formula & symmetry & case & method & remark & result \\
\hline
LiBGeS4 & I-4 & - & GGA-PBEsol & without LO-TO splitting & top optical phonon 670 cm⁻¹ \\
zirconium tungstate & No. 164 & - & r²SCAN+rVV10 & doubtful: it includes the strain energy of another functional's geometry & energy of formation -2.65 eV per atom \\
Pd$_7$Tl & No. 225 & - & PET-MAD-S 1.6 (machine-learned potential) & - & energy of formation -0.10 eV per atom \\
AlAu$_2$SnY & No. 129 & - & GGA-PBEsol & - & refractive index at 589 nm 3.125; extinction coefficient at 193 nm 1.807 \\
Ba$_4$Ge$_3$O$_{12}$Sn & No. 1 & -2% biaxial strain parallel to (001) & r²SCAN & - & mean electron mass 0.55 electron masses \\
CuPd$_2$Sn & No. 225 & - & r²SCAN & - & energy of formation -0.39 eV per atom \\
Cu$_2$Fe$_3$Ho & No. 191 & - & GGA-PBEsol & - & density 9.259 g/cm³; mean distance to the nearest neighbour 2.494 Å; lattice constant a 4.817 Å; lattice constant c 4.101 Å; mean distance from the Fe site to its 8 nearest neighbours 2.443 Å \\
C$_6$HgN$_6$Ni & No. 225 & - & GGA-PBEsol & - & bulk modulus 49 GPa \\
Al2OTe2 & Imm2 & - & GGA-PBEsol & - & computed smallest direct gap 2.246 eV \\
TiIrRhGa & I-4m2 & - & GGA-PBEsol & - & energy of formation -0.85 eV per atom \\
Hf$_3$N$_5$Zr$_2$ & No. 12 & - & r²SCAN & - & density of states within about 0.2 eV of the Fermi level 0.308 states/eV per atom \\
CuHf$_3$PtZr$_3$ & No. 146 & - & PET-OMat-S (machine-learned potential) & without LO-TO splitting & top optical phonon 222 cm⁻¹ \\